Calculations on zinc monoxide [No. 217] with HSE yield a theoretical band gap of 2.98 eV. In the lab, ZnO (phase not stated) shows a band gap of 3.37 eV (bulk literature value).

Calculations on Os3As2S4 [No. 14] with r²SCAN yield an energy of the cheapest swap of two unlike atoms of 5.60 eV.

Calculations on MgHgTe2 [No. 216] with r2SCAN+rVV10 yield an energy of formation of -0.58 eV per atom.

Calculations on Va_Mg⁰ in Bi2MgTe4 [No. 227] (Mg-rich) with r2SCAN+rVV10 yield a defect formation energy of 2.95 eV.

With HSE, we obtain for Rb6K2Na3InAl4F24 [No. 160] a theoretical band gap with spin-orbit coupling of 6.24 eV.

Calculations on Ca on La's site in SrLa2O4 [Pnma] with r2SCAN, against HSE06's band edges yield a defect's acceptor level, above the valence-band top of 0.80 eV and a defect's deepest level, from the nearer band edge of 0.80 eV.

With r²SCAN, we obtain for Cu2Au4Al3 [Imm2] an energy of formation of -0.29 eV per atom.

With HSE, we obtain for Ca2C3H3IBr3 [P-3] a theoretical band gap of 3.23 eV.

Calculations on AgCuHgSnS4 [No. 82] with HSE yield a net moment of 0.00 μB per atom.

Calculations on BaMn3(P2O7)2 [No. 14] with r2SCAN+U (on a learned potential's structures, which DFT didn't relax again where its forces were small, with any size correction from that potential's own relaxations) yield a migration barrier for interstitial H along the easiest path of 0.64 eV.

With r²SCAN, we obtain for EuUS2 [No. 129] a volume of 23.7 Å³ per atom.

Calculations on BaBi2Ru8O24 [No. 8] with r2SCAN+rVV10 yield a density of 6.28 g/cm³, an energy above competing phases of 33 meV/atom and a cohesive energy of 4.96 eV/atom.

With r2SCAN+U, we obtain for YCr7Sn8TaAs7O48 [Cmm2] (remark: the magnetic order is undecided) a largest atomic moment of 2.44 μB, a magnetisation of 0.05 T and a lead of parallel spins over the best other order of -1 meV per magnetic atom.

With r2SCAN+U, we obtain for Fe2Mo3O12 [Ia-3d] a shear modulus of 29 GPa and a Young's modulus of 74 GPa.

Calculations on Sr5Cu12MnSi6Se24 [No. 5] with r2SCANh yield a theoretical least direct gap of 1.80 eV, a density of 4.90 g/cm³ and an energy above competing phases of 48 meV/atom.

Calculations on HfZr2Cl6 [Cm] with r2SCAN+rVV10 yield a volume of 21.2 Å³ per atom.